formula  space group  case  method  remark  ionisation energy [eV]
ordered K0.5Na0.5BTeO5 (010)  Pna21  -  DFT (r2SCAN)  -  5.5
Ga(OH)F2 (101)  Pnma  -  DFT (r2SCAN)  -  9.0
Cs2HfO3 (010)  Cmce  -  r2SCAN+rVV10  -  3.8
CaNiGe2O6 (110)  C2/c  -  r2SCAN+U  -  7.1
Cd4S3Br2 (001)  I-4m2  -  r2SCAN+rVV10  -  7.2
RaPb2TeSe2 (01-14)  P-3m1  -  r2SCAN+rVV10  -  4.4
YWO4 (010)  Cmmm  -  r2SCAN+U  -  5.3
PbB2O4  P2/c  (10-1) surface  DFT (r2SCAN)  -  5.2
Na2Sn(PO4)2 (0001)  P-3  -  DFT (r2SCAN)  -  6.9
Li2BaMgTe3 (13-1)  C2/m  -  DFT (r2SCAN)  -  4.8
monoclinic strontium zinc tungstate (010)  -  -  DFT (r2SCAN)  -  6.2
aragonite (calcium carbonate)  -  (102) face  DFT (r2SCAN)  -  5.9
GeSiSe3 (001)  C2/m  -  r2SCAN+D4  -  5.2
ScInAl2O6 (100)  P21/m  -  DFT (r2SCAN)  -  6.9
LiPrSi2O6 (110)  C2/c  -  DFT (r2SCAN)  4f levels left out  7.5
LiSrAl2N3 (11-22)  P63/mmc  -  DFT (r2SCAN)  -  1.7